DFT results

cubic nickel (Ni) (space group No. 225), (3 -1 1) face, unreconstructed (100) vicinal | LDA on rescaled PBEsol geometries (remark: not checked against measurements) | WF: 5.1 eV
Al(111) surface alloy with 25 at.% Ga in the outermost layer | RPBE (remark: the added element's arrangement is assumed) | WF: 3.9 eV